First-principles data

orthorhombic Bi1 Rb2 Sb1 [P2₁2₁2₁]; r2SCAN+rVV10; theoretical bandgap: 0.71 eV
Na2InGaTe4 [I-4]; HSE06+D3; theoretical bandgap: 2.29 eV
Pb3Ru4O13 [Pmma]; r2SCAN; theoretical bandgap: 0.00 eV
orthorhombic Co2 Mo1 Si2 Zr1 [Pmn2₁]; r2SCAN+rVV10; theoretical bandgap: 0.00 eV
tetragonal Co4 Na1 Si2 [P4/nmm]; r2SCAN; theoretical bandgap: 0.00 eV
orthorhombic Al1 C4 N1 Si4 [Cmc2₁]; HSE06; theoretical bandgap: 3.40 eV
cubic Ge1 W1 [P2₁3]; r2SCAN; theoretical bandgap: 0.00 eV
tetragonal Cd1 Ge1 In2 N4 [I-42m]; HSE06; theoretical bandgap: 1.15 eV
monoclinic Ca2 Li2 Mg1 N4 Si1 [P2₁/m]; r2SCAN; theoretical bandgap: 2.26 eV
bismuthinite (Bi₂S₃); HSE06; theoretical bandgap: 2.02 eV; vs measured: band gap = 1.3 eV (orthorhombic)
orthorhombic Cd5 Fe6 O14 [Cmc2₁]; HSE06; theoretical bandgap: 2.91 eV
rhombohedral In1 O3 Sc1 [R-3]; HSE06+D3; theoretical bandgap: 5.07 eV